Crystal; Space group; Theory; Shear modulus G [GPa]; E [GPa]; Poisson ratio; Density ρ [g/cm^3]; Bulk modulus of elasticity [GPa]; Universal elastic anisotropy index
Nowotny phase Nb5Si3N; -; r²SCAN; 129; 323; 0.25; 7.14; 216; 0.04
Co-Ir compound CoIr3; P-6m2, hexagonal; r²SCAN; 156; 404; 0.29; 19.5; 327; 0.37
Cr4GeS8; F-43m, cubic; r²SCAN; 39.9; 98.8; 0.24; 3.71; 63.3; 0.18
CuAu2AlTe4 (copper gold aluminum telluride); I-42m, tetragonal; r2SCAN+rVV10; 13.3; 37.2; 0.40; 7.33; 61.9; 1.9
Rh6Ga5Al; Immm; r²SCAN; 76.0; 204; 0.34; 10.2; 212; 0.26
Mo2NbSe2S4; R3m, rhombohedral; r2SCAN+rVV10; 33.2; 82.7; 0.24; 5.44; 39.9; 5.0
La-Cu-Zn compound La2CuZn3; Pmm2, orthorhombic; r²SCAN; 17.2; 47.0; 0.37; 6.73; 55.2; 1.6
Mn-Co-Al compound MnCo4Al3; Pmmm, orthorhombic; r²SCAN; 119; 290; 0.22; 6.71; 171; 0.59
Sr-Y-Zn-Ga compound SrYZn2Ga2; P-3m1, trigonal; r²SCAN; 42.0; 101; 0.20; 5.53; 54.9; 0.70
La3GaSn6; Cmmm; r²SCAN; 28.4; 72.7; 0.28; 7.05; 54.1; 0.78
Ni-Pt-Ga-Al compound Ni3PtGa3Al; R3, rhombohedral; r²SCAN; 70.0; 185; 0.32; 9.75; 172; 0.06
Y-Mg-Ag compound Y5MgAg6; Immm, orthorhombic; r²SCAN; 25.3; 67.4; 0.33; 6.72; 67.7; 0.23